Formula; Symmetry; System; Method; Result
InGeSi; C2/m; -; r²SCAN; "calculated density 5.02 g/cm^3; cohesive energy 3.63 eV/atom; density of states at the Fermi energy 0.18 per eV per atom"
orthorhombic perovskite ScVO3; -; double counting: following, bands: r2scan, kelvin: 600; r2SCAN+DMFT at 600 K, paramagnetic; largest persistent on-site moment along one axis in the paramagnetic DMFT solution 1.91 Bohr magnetons
K4CuSb3; I212121; -; HSE; "calculated Eg^dir 0.78 eV; calculated Eg^SOC 0.72 eV"
(H3O)FeO(AsF6)2; Pnma; -; r2SCAN+U+rVV10; bulk modulus 27 GPa
platinum trifluoride; P-1; -; r2SCAN+rVV10; "calculated density 7.70 g/cm^3; cohesive energy 3.51 eV/atom"
KCo3Ru4O12; P-1; -; r²SCAN; mean atomic volume 11.7 Å³/atom
LiPt2Al; P21; -; r²SCAN; bulk modulus 143 GPa
Co3Ni; P63/mmc; -; r²SCAN; bulk modulus 228 GPa
SrCr3O4; Pm-3n; -; r2SCAN+U; "calculated density 5.28 g/cm^3; formation energy with respect to competing phases 150 meV/atom"
Ni2Pd2PtAg; P4/mmm; -; r²SCAN; E_f -0.05 eV/atom
AuSi; Cmcm; spin polarisation off; r²SCAN; calculated E_gap 0.00 eV
ZnGa2As2; Pm; -; r2SCAN+rVV10; E_f -0.33 eV/atom
Mo5Si2; I41/amd; -; r²SCAN; net magnetic moment μ 0.00 Bohr magnetons per atom
FeBe2B2; Pnnm; -; r²SCAN; mean atomic volume 8.2 Å³/atom
GaTiPN4; I-4; -; r²SCAN; bulk modulus 159 GPa
V7Mn8Si; R3m; -; r²SCAN; "calculated density 6.33 g/cm^3; formation energy with respect to competing phases 46 meV/atom; cohesive energy 4.18 eV/atom; density of states at the Fermi energy 0.47 per eV per atom"